- monoclinic Ni3Sn4 (C2/m), under biaxial strain of +0.5% in the (001) plane: GGA-PBE average DOS within approximately ±0.2 eV of the Fermi level 0.445 states/eV per atom, ΔE vs. the undeformed cell 0.398 meV/atom, average in-plane stress (σxx + σyy)/2 (tensile > 0) 0.774 GPa
- trigonal Cl3CuIn2 (P-3m1), lattice parameters set to Li2CuCl3 values: optB88-vdW average DOS within approximately ±0.2 eV of the Fermi level 0.057 states/eV per atom
- TiSnSe4, sheet, -1.5% biaxial strain in its plane: PW91 average DOS within approximately ±0.2 eV of the Fermi level 0.211 states/eV per atom
- Sc2Nb2AuCu (Cm), -1.5% biaxial strain in the (001) plane: GGA-PBEsol (remark: doubtful: the average over energy may be far from the value at the Fermi level itself, and can even change the other way) average DOS within approximately ±0.2 eV of the Fermi level 0.625 states/eV per atom
- V6AlIn (Pm-3): GGA-PBEsol average DOS within approximately ±0.2 eV of the Fermi level 1.732 states/eV per atom, spin polarization near the Fermi level -13.29 %, maximum local spin moment 0.267 μ_B
- TiS2 (P-3m1): r²SCAN average DOS within approximately ±0.2 eV of the Fermi level 0.101 states/eV per atom
- orthorhombic C2GeRe4SnY2 (Amm2): GGA-PBE average DOS within approximately ±0.2 eV of the Fermi level 0.644 states/eV per atom
- hexagonal AgGeY (P-62m), -3% axial strain along [11-20] at fixed cross-section: GGA-PBEsol (remark: doubtful: the k-mesh, or the interpolation on it, may be too coarse) average DOS within approximately ±0.2 eV of the Fermi level 0.141 states/eV per atom
- MoPtS4 (P-6m2): LDA average DOS within approximately ±0.2 eV of the Fermi level 0.546 states/eV per atom
- monoclinic Co2FeMn (C2/m): WC average DOS within approximately ±0.2 eV of the Fermi level 1.234 states/eV per atom, mean carrier speed at the Fermi energy 2.552 10⁵ m/s, spin polarization near the Fermi level 0.14 %, maximum local spin moment 2.385 μ_B
- rhombohedral C3Hf2Pb3Sn2 (R3m): LDA average DOS within approximately ±0.2 eV of the Fermi level 0.495 states/eV per atom
- cubic Ag2InMg (Fm-3m): PBEsol+D3(BJ) average DOS within approximately ±0.2 eV of the Fermi level 0.197 states/eV per atom, mean carrier speed at the Fermi energy 14.21 10⁵ m/s